DFT results

Formula; System; Functional; r_min(Pd–N), charge state q = -4 [Å]; Displacement of Pd from the lattice site in charge state -4 [Å]
α-Si3N4; palladium-for-silicon substitution, at the 6c position, 4 × N at ⟨d⟩ = 1.74 Å; DFT-r2SCAN; 2.06; 0.74